Q: What does rSCAN give for Cd3Pb3Se2STe3 (space group #8) (remark: doubtful: it includes the strain energy of another functional's geometry)?
A: The energy of mixing from PbCdSeTe and PbCdSTe in the R3m structure is 0.789 meV/atom.